DFT results

According to r2SCAN on HSE06 geometries, the Mg_{Si}–N_{O} pair in alpha-quartz SiO2 (charge -1, spin 1, about C1 symmetry, nucleus: O with 2 Si at 1.60 to 1.61 Å, 2.7 Å from the atom with the most spin) (remark: in a test radical the isotropic part was over 25% off the all-electron value) has an isotropic hyperfine interaction with the oxygen-17 nucleus of -6.35 MHz and a ¹⁷O dipolar hyperfine coupling T (A∥ = a_iso + 2T) of -2.06 MHz.